Simulation summary

[BEEF-vdW] GaCo₃Hf₃ (Cmcm, #63): density of states N(E) averaged over approximately EF ± 0.4 eV = 0.825 states/eV per atom
[HSE06] GaNiFeNb (I-4m2, #119): density of states N(E) averaged over approximately EF ± 0.4 eV = 0.184 states/eV per atom